We ran r2SCAN+rVV10 on an AgCl(100)/K₂PdCl₄(111) junction and found that its work of separation is 0.341 J/m^2, its shortest interfacial contact distance is 2.59 Å and its interface dipole barrier is 0.522 eV.
When P-3m1 ZrS2(0001) on Fm-3m HfO2(111) is calculated with r2SCAN+rVV10, the work of separation is 0.448 J/m^2, the shortest interfacial contact distance is 3.26 Å and the interface dipole barrier is -0.576 eV.
We ran r2SCAN+rVV10 on a Ta₂Te₃(201̄)/CdBr₂(0001) [4H polytype] junction (remark: this method failed a lab check: work of separation) and found that its work of separation is 0.214 J/m^2.
We ran r2SCAN+rVV10 on a Fe(110)/cubic CuI(110) junction (remark: this method failed a lab check: work of separation) and found that its work of separation is 1.48 J/m^2.
When an IrGe(001)/MgTe(112̄0) junction is calculated with r2SCAN+rVV10 (remark: this method failed a lab check: work of separation), the work of separation is 1.01 J/m^2.
When Fm-3m TiN(100) on P63cm YInO3(10-10) is calculated with r2SCAN+rVV10 (remark: this method failed a lab check: work of separation), the work of separation is 1.18 J/m^2.
When an In(101)/AgInS₂(101) junction is calculated with r2SCAN+rVV10 (remark: this method failed a lab check: work of separation), the work of separation is 0.787 J/m^2.
We ran r2SCAN+rVV10 on Pnma CaZrO3(010) on Fm-3m BaTe(100) and found that its work of separation is 0.698 J/m^2, its shortest interfacial contact distance is 2.61 Å and its interface dipole barrier is 0.187 eV.
We ran r2SCAN+rVV10 on a cubic ZnS(110)/TiO₂(112) (I4₁/amd) junction, coincidence cell 3 and found that its work of separation is 0.683 J/m^2, its shortest interfacial contact distance is 2.04 Å and its interface dipole barrier is 0.362 eV.
When a LiCl(100)/HfO₂(001) (Pbca) junction, coincidence cell 2 is calculated with r2SCAN+rVV10, the work of separation is 0.905 J/m^2, the shortest interfacial contact distance is 1.87 Å and the interface dipole barrier is -1.32 eV.
We ran r2SCAN+rVV10 on Fm-3m Ag(110) on Pm-3m CsCl(110) (remark: this method failed a lab check: work of separation) and found that its work of separation is 0.535 J/m^2.
We ran r2SCAN+rVV10 on a Pt(111)/LaSb(100) junction and found that its work of separation is 2.72 J/m^2, its shortest interfacial contact distance is 2.67 Å and its contact potential V_c is 1.98 eV.